| crystal | space group | system | theory | remark | result | lab value |
|---|---|---|---|---|---|---|
| mercury(I) molybdate | - | two-dimensional crystal | GGA-PBE | - | EA 4.66 eV | - |
| Bi2Sb4Te9 | P-3m1 | -3% biaxial strain in the (0001) plane | HSE | - | calculated lowest direct bandgap 0.646 eV | - |
| Ga2AlN3 | I-4m2 | - | RPBE | - | average volume per atom 11.9 Å3/atom | - |
| ordered WGe0.5Si1.5 | Pm | [001] axis strained uniaxially by -1.5% | RPBE | - | calculated energy gap 0.00 eV | - |
| MnRuCo2Pt2Ni2 | P4/mmm | (001)-plane biaxial strain: -2.4% | SevenNet-0 (machine-learned potential) | doubtful: it relaxed to a cell whose proportions differ from the given one's by over 8% | average volume per atom 12.6 Å3/atom | - |
| Hf2ZrSiSe8 | Amm2 | pressurized to 1.5 GPa | PBE+D3(BJ) | - | average volume per atom 23.7 Å3/atom | - |
| Lu3VO7 | C2221 | - | PBE+U | - | average volume per atom 12.2 Å3/atom | - |
| In2MnSnTe4 | I-42m | (001)-plane biaxial strain: +1.6% | GGA-PBEsol | - | lattice parameter a 8.407 Å; cell length c 6.727 Å; theoretical density 6.383 g/cc; mean nearest-neighbour distance 2.884 Å; shortest bond length from Mn to its first coordination sphere 2.707 Å; maximum first-shell bond length around manganese 2.707 Å | - |
| MgPbSe2 | P3m1 | - | GLLB-SC | - | calculated energy gap 2.05 eV | - |
| HfWMo2N4 | P3m1 | pressurized to 10 GPa | r²SCAN | - | relative volume variation -2.736 % | - |
| CaTaFe4 | F-43m | - | MACE-MPA-0 (machine-learned potential) | - | bulk modulus K 143 GPa | - |
| ordered ScIn0.5Ga0.5O3 | R3 | [1-100] axis strained uniaxially by +1.5% | r²SCAN | - | mean transverse strain ε_trans -0.508 % | - |
| α-lithium aluminium oxide | R-3m | (0001)-plane biaxial strain: +1.2% | GW (G0W0 from PBEsol) | - | calculated energy gap 8.89 eV | - |
| CdZn2Al2O6 | R3m | - | HSE | - | calculated lowest direct bandgap 2.190 eV | - |
| ordered Si0.5Ge0.5 | Pmma | biaxially strained by +2.4% in the (100) plane, cell otherwise fixed | WC | doubtful: the gap is so narrow that the bands may be crossed or inverted | calculated energy gap 0.07 eV | Si0.5Ge0.5 (alloy, amorphous): optical gap 1.43 eV (film, hydrogenated a-Si,Ge:H, about 50 at.% Ge, magnetron sputtered, Tauc plot) |
| LaY3Si6N8O6 | Cm | - | GGA-PBEsol | - | average electron effective mass 0.70 mₑ | - |
| elemental selenium | P3121 | (0001)-plane biaxial strain: -2.4% | PBE+D3 | - | strain energy Es 4.085 meV/atom; average in-plane stress (tensile positive) -0.801 GPa | - |
| SnTiO3 | Pm-3m | on the lattice of SnZrO3 | GGA-PBEsol | - | calculated lowest direct bandgap 1.313 eV | - |
| willemite-II Si3N4 | I-43d | +3% biaxial strain in the (001) plane, other dimensions held | GGA-PBEsol | - | calculated lowest direct bandgap 3.886 eV | unstrained Si3N4 (c (cubic), Fd-3m): band gap 4.8 eV |
| Ge3Si5C5Sn3 | P3m1 | - | revTPSS | - | density of states N(E) averaged over approximately EF ± 0.4 eV 0.165 states/eV per atom | - |
| ScGaAl2N4 | Cm | at 10 GPa | GGA-PBEsol | - | calculated lowest direct bandgap 3.439 eV | - |
| Au3AsS3 | R3m | - | GGA-PBE | doubtful: it includes the strain energy of another functional's geometry | ΔEf 0.31 eV/atom | - |
| ordered MoSe0.25S1.75 | Cm | - | MACE-MPA-0+D3(BJ) (machine-learned potential) | - | GH 43.75 GPa; polycrystalline Young's modulus (Hill) 111.4 GPa; Poisson's ratio (Hill) 0.273 | - |
| Sn | Fm-3m | +1.2% uniaxial strain along [111] | PW91 | - | density of states N(E) averaged over approximately EF ± 0.2 eV 0.531 states/eV per atom; avg. Fermi velocity vF 14.96 10⁵ m/s | - |
| Ba2TiMoO6 | Fm-3m | - | r²SCAN | - | average volume per atom 13.0 Å3/atom | - |
| Sb | Im-3m | - | GGA-PBE | - | mean nearest-neighbour distance 3.275 Å; lattice parameter a 3.781 Å; average Sb-site bond length (8 nearest neighbors) 3.275 Å | - |
| AlNO4 | P3121 | +4.5% shear deformation between [0001] and [1-100] | GGA-PBEsol | - | average electron effective mass 0.56 mₑ | - |
| full-Heusler MnCo2Sb | - | - | GGA-PBEsol | - | bulk modulus K 179 GPa | - |
| orthorhombic tridymite (silicon(IV) oxide) | C2221 | (001)-plane biaxial strain: +1% | GGA-PBE | - | average electron effective mass 0.55 mₑ | SiO2 (amorphous): electron mass 0.5 m_e (film, tunnelling effective mass, thermally grown thin oxide, Fowler-Nordheim tunnelling) |
| Ti8C5 | R-3m | (0001)-plane biaxial strain: -1.5% | GGA-PBEsol | - | average volume per atom 11.8 Å3/atom | - |
| GeSiO4 | C2 | - | GLLB-SC | - | average electron effective mass 0.70 mₑ | - |
| H2TaNbS6 | R3 | - | LDA | - | average volume per atom 15.5 Å3/atom | - |